Q: What does optB88-vdW//rev-vdW-DF2 give for CH* → C* + H* on I-precovered Rh(111) (6.0 I atoms/nm²) (1.01 nm² cell) (remark: the same calculation in rev-vdW-DF2 missed its lab check on clean surfaces' barriers)?
A: The activation energy from the adsorbed reactant is 1.41 eV, the reverse activation energy relative to the separately adsorbed products is 0.66 eV and the ΔE_TS relative to the clean surface (gas-phase reference for both) is 0.82 eV.

Q: What does RPBE//rev-vdW-DF2 give for the reaction Ru(dmbd)(CO)3* → Ru(dmbd)(CO)2* + CO* on Ru(0001) precovered with 7.5 NH per nm² (1.59 nm² cell, dmbd: 2,3-dimethylbutadiene) (remark: the reactant is unbound in this method, so this means little; the top lies below the separated reactants or products)?
A: The activation energy from the adsorbed reactant is -0.38 eV.

Task: estimate the optB88-vdW//rev-vdW-DF2 result for the dissociation of adsorbed CH₃NH into adsorbed CH₂NH and adsorbed H on the Si-terminated (021) surface of C49-TiSi₂ (indexed with a < c < b) (remark: the same calculation in rev-vdW-DF2 missed its lab check).
Answer: activation energy from the adsorbed reactant 1.54 eV

Task: estimate the rev-vdW-DF2 result for the elementary step SiH₄* → SiH₃* + H* on the Si-terminated (210) surface of TiSi (cell with b < c < a) (remark: this method missed its lab check).
Answer: activation energy from the adsorbed reactant 0.27 eV and TS energy vs. gas-phase reactant -0.86 eV